Computed values

| compound | symmetry | case | method | result |
|---|---|---|---|---|
| ZrTaS₄ | Cm | - | r2SCAN+D3(BJ) | density of states within about 0.2 eV of the Fermi level 0.833 states/eV per atom |
| Hf₂V₃Pt | R-3m | uniaxial [0001] strain of +0.75% | HSEsol+SOC | density of states within about 0.2 eV of the Fermi level 0.579 states/eV per atom; energy relative to the unstrained cell 0.660 meV/atom; uniaxial stress, positive in tension 1.961 GPa |
| Cu₂As | P4/nmm | - | DFT-r2SCAN | density of states within about 0.2 eV of the Fermi level 0.321 states/eV per atom; Drude plasma energy (mean over directions) 6.262 eV; Drude plasma energy (in the basal plane) 6.692 eV; Drude plasma energy (along c) 5.299 eV; resistivity times mean free path, ρλ (mean over directions) 10.51 10⁻¹⁶ Ω m²; resistivity times mean free path, ρλ (in the basal plane) 9.498 10⁻¹⁶ Ω m² |
| A15 Ta₃Sn | - | uniaxial [111] strain of -0.5% | DFT (LDA) | density of states within about 0.2 eV of the Fermi level 1.122 states/eV per atom |